LDA gives hafnium nitride (HfN) (F-43m) an electronic density of states near the Fermi level (within about 0.2 eV) of 0.315 states/eV per atom, a Fermi-surface average of v<sub>F</sub> of 7.465 10⁵ m/s and a relative energy (rocksalt phase = 0) of 395.7 meV/atom.